Computed values

Compound & Symmetry & Method & Formation energy [eV/atom] \\
\hline
tetragonal Ni₃Cu₃Al₂ & P4̄m2, tetragonal & PET-OMat-S (machine-learned potential) & -0.35 \\